Calculations on the dissociation of adsorbed SiHF₂ into adsorbed SiHF and F on Ru(0001) with RPBE//rev-vdW-DF2 (remark: further bonds break past the saddle) yield an activation barrier from the adsorbed reactant of 1.28 eV.